Computed values

- amorphous form of Ga$_{2}$O$_{3}$, O atom (bonded to 3 Ga at 1.81 to 2.23 Å), pristine, quenched model 3: r²SCAN with semicore states (remark: such values missed their lab check; a learned potential made the glass) quadrupole coupling C_Q of ¹⁷O 4.20 MHz
- amorphous fluorinated silicon oxide (SiOF) with 7 at.% fluorine (simulation cell Si$_{36}$F$_{8}$O$_{68}$), reaction Si-O + H2O → Si-OH + H-O of one molecule with one Si-O bond, one site chosen for a low TS energy: bond length 1.62 Å, Si under attack bound to 1 F and 3 O, departing O bound to 2 Si, ∠Si–O–Si = 135°: PBE0-D3(BJ) on r²SCAN+rVV10 geometries (remark: not checked against measurements; the glass is a bond-switching model) energy of the molecule beside the bond before it reacts (relative to the free gas and the empty glass) -0.33 eV
- the aqueous cleavage of the Si-H bond of Si(SiH3)(PH2)(OH)-H (a cluster model of silicon with phosphorus) by HF, 3 further explicit waters, etchant at 1 mol/L, associative path: PBE0-D3(BJ)/SMD//B3LYP-D4 (remark: this method missed its lab check; in ωB97M-V/SMD it lies below a neighboring minimum, so is no barrier from that side) Gibbs energy of the first transition state relative to the separated reactants (Si-F forms and 2 H transfers, 25 °C) 53.1 kJ/mol
- the gas-phase ligand exchange AlH(CH3)2 + Al(C2H5)3 → AlH(C2H5)(CH3) + Al(C2H5)2(CH3): PW6B95-D3(BJ)//ωB97X-D3(BJ) (remark: not checked against measurements) reaction enthalpy at 298 K -0.1 kJ/mol
- Si–O bond rupture in Si(OH)$_{3}$-OH on reaction with HF in aqueous medium, no further explicit waters, etchant at 1 mol/L, associative path: ωB97M-V/C-PCM//B3LYP-D4 (remark: this method missed its lab check) Gibbs energy barrier at 25 °C (largest rise from the reactants or any minimum reached first) 99.3 kJ/mol, log10 of the Eyring rate per bond in s⁻¹ (25 °C, 1 mol/L of etchant) -4.6
- rutile titanium dioxide (space group P4$_{2}$/mnm, #136), F-for-O substitution, charge 0, spin 1/2, about Cs symmetry, nucleus: Ti with 5 O at 1.98 to 2.04 Å and 1 F at 2.08 Å, with the most spin: r²SCAN on HSE06 geometries (remark: hardly checked against measurements for such a metal; the orbital term is left out, and may be large; in a test radical the isotropic part was over 25% off the all-electron value) axial ⁴⁷Ti hyperfine coupling b (A∥ = a + 2b) 9.56 MHz
- hydrogen at the asymmetric Σ75 (3 $\bar{4}$ 0)/(2 $\bar{1}$1 10) grain boundary with 52.2° misorientation in body-centered cubic molybdenum, lowest-energy decoration found, 1.34 solute atoms per nm²: DFT (r2SCAN) shortest H-Mo distance 1.93 Å, mean Bader charge of the H solute atoms -0.46 e, mean Voronoi volume of the H solute atoms 11.2 Å³
- the reaction Ni(tmeda)Cl2(g) + 5/2 AlH(CH3)2(g) → NiAl(s) + 5/6 Al(CH3)3(g) + 2/3 AlCl3(g) + tmeda(g) + 5/2 CH4(g), tmeda: tetramethylethylenediamine: ωB97M-V with measured sublimation enthalpies and rev-vdW-DF2's formation energy of the solid (remark: this method missed its lab check) reaction enthalpy at 298 K -4.65 eV
- clean monoclinic ZrO$_{2}$($\bar{1}$11) slab, Cl atom (in ClMoO2; bonded to Mo) of the adsorbed product of the step MoO2Cl2 → MoO2Cl* + Cl*, adsorbate coverage of 0.75 per nm²: r²SCAN+rVV10 (remark: the product may have lower forms) bond length Cl-Mo 2.26 Å, height above the adsorbate-free surface's top heavy atom 3.2 Å
- interfacial Pd in the Cu(111)/Si$_{3}$N$_{4}$(0001) coincidence interface (beta polymorph of Si$_{3}$N$_{4}$), site of lowest segregation energy, one solute atom per 0.50 nm², near-coincidence match of 9:1 surface cells, in-plane rotation 0°, misfit accommodated by straining Si$_{3}$N$_{4}$ -0.3% and -0.3%: DFT (r2SCAN) (remark: an idealized interface, with no sites tried inside the Si3N4) shortest Pd-Cu distance from the solute 2.47 Å, Bader charge of the Pd solute -0.40 e, Voronoi volume of the Pd solute 13.0 Å³
- IGZO (InGaZnO$_{4}$) (space group P2/m, #10), complex of an Al-for-Ga substitution and a Zn-on-Ga antisite defect, Ga and Zn ordered in rows, charge -1, atom: O with 3 Zn at 1.94 to 1.98 Å and 1 Al at 1.95 Å, 2.0 Å from the defect: PBEsol ΔSCF on r²SCAN geometries (remark: such values missed their lab check) core-level O 1s binding-energy shift (relative to the same site in the perfect crystal) -0.60 eV, core-level O 1s binding-energy shift (relative to the mean over O's sites in the perfect crystal) -0.51 eV
- gaseous GaMe(SH), name: methyl(sulfanyl)gallium: ωB97M-V without VV10//ωB97X-D3(BJ) (remark: not checked against measurements) mean static electronic polarizability 10.9 Å³
- tetragonal (P42/nmc) HfO$_{2}$:Al,F with Al at a cation-site fraction of 3.12% and F at an anion-site fraction of 1.56%, σ = 0, single SQS configuration, Hf$_{31}$AlO$_{63}$F: DFT-LDA (remark: the same calculation in r2SCAN+rVV10 missed its lab check; the tetragonal cell is distorted, and is tetragonal only on average) energy relative to the polar Pca21 phase 49.1 meV per formula unit
- gaseous Ir(OMe), name: methoxoiridium: CCSD(T)//ωB97X-D3(BJ) (remark: not checked against measurements; not a one-electron transition, so may not be a spectrum's first strong band) vertical ionization energy 8.38 eV
- free-standing HfO$_{2}$ slab (parent phase: monoclinic P21/c, orientation: ($\bar{1}$01), cation layers: 5), clean slab: r²SCAN+rVV10 (remark: not checked against measurements) mean bond length of O bound to 2 cations (at the surface) 2.01 Å, mean Bader charge of O bound to 2 cations (at the surface) -1.27 e, mean bond length of O bound to 3 cations (at the surface) 2.11 Å, mean Bader charge of O bound to 3 cations (at the surface) -1.30 e
- titanium atom replacing hafnium in a free-standing 1T-HfS$_{2}$ monolayer: hybrid DFT (HSE06) most stable charge with Fermi level in mid gap 0.00 e, highest stable charge 0.00 e, lowest stable charge -1 e
- amorphous oxide with a metal composition of In:Ga:Zn = 1:3:6, O atom (bonded to 1 In and 3 Zn; to 1 In and 2 Zn without the defect; 3.38 Å from the defect) at interstitial H (charge +1; as a hydroxyl; nearest metals Zn at 2.5 Å, Zn at 2.7 Å, In at 2.7 Å, Zn at 2.7 Å and Ga at 2.8 Å): DFT (r2SCAN) (remark: not checked against measurements; a learned potential made the glass; includes a lasting rearrangement of the glass; without the cell's charged background, about 0.2 eV higher per unit of positive charge; with the core hole its sign may differ) initial-state O 1s binding-energy shift (relative to its element's mean in the defect-free film) 0.24 eV, initial-state O 1s binding-energy shift (relative to the same atom without the defect) 0.91 eV
- gas-phase dissociative electron attachment e⁻ + ScEtCl2 → ScEtCl + Cl⁻: ωB97M-V//ωB97X-D3(BJ) (remark: not checked against measurements) thermochemical threshold energy at 0 K 1.80 eV
- Au2Pb (space group Fd-3m), r2SCAN structure: r²SCAN + SOC + Boltzmann transport with a constant mean free path (remark: the same calculation in r2SCAN missed its lab check) ordinary weak-field Hall coefficient at 295 K (negative if electron-like) -28.0 ×10⁻¹⁰ m³/C
- Gd-substituted polar orthorhombic ZrO$_{2}$ with Gd on 6.25% of cation sites and 1.56% of the O sites vacant to compensate it, +1% biaxially strained (111) film, disorder represented by a single Zr$_{30}$Gd$_{2}$O$_{63}$ SQS, concerted polarization flip via Pbcm as the oxygens pass between cations from one side of their plane to the other: r²SCAN+rVV10 (remark: this method missed its lab check; real films switch at far lower fields) intrinsic coercive field from the path's steepest slope (forward) 15.6 MV/cm, intrinsic coercive field from the path's steepest slope (backward) 14.7 MV/cm
- Nb(110) with a terrace Br coverage of 0.8 nm⁻², etch step *NbBr4 + *Br → NbBr5(g) (the Nb is an adatom, and takes Br from the terrace), in-plane supercell area: 1.23 nm2: RPBE//r²SCAN+rVV10 (remark: not checked against measurements; its electronic state is in doubt) reaction energy (to the adsorbed product in its lowest form found) 0.65 eV, desorption energy of the gaseous product (from its lowest adsorbed form found) 4.54 eV
- rutile-phase TiO$_{2}$ containing 1 Mg in place of Ti and 1 vacant O site per 12 formula units, most stable configuration found, fully relaxed, Pm symmetry, ideal rutile axes, a ≤ b: DFT-LDA (remark: not checked against measurements) lattice constant a 4.560 Å, lattice constant b 4.560 Å, lattice constant c 2.937 Å, volume per formula unit 30.53 Å³, largest deviation of a cell angle from 90° 1.0 degrees
- amorphous oxide with a metal composition of In:Ga:Zn = 3:1:2, Zn atom (bonded to 4 O at 1.91 to 2.15 Å), pristine, quenched model 6: LAK on r²SCAN geometries (remark: such values missed their lab check; a learned potential made the glass) quadrupole coupling C_Q of ⁶⁷Zn -24.6 MHz
- CN adsorbate layer on the Si termination of ZrSi$_{2}$(021) (axis convention c < a < b), periodic surface cell of 0.92 square nanometres: rev-vdW-DF2 (remark: not checked against measurements; the surface itself rearranges; at best metastable in rev-vdW-DF2; lies above a mixture of thinner and denser layers in rev-vdW-DF2; may be far too high, as forms that rebuild the surface were set aside) mean formation energy per adsorbate (10.9 per nm², against CH4(g), NH3(g) and H2(g)) 2.52 eV, mean formation energy per adsorbate (14.2 per nm², against CH4(g), NH3(g) and H2(g)) 2.44 eV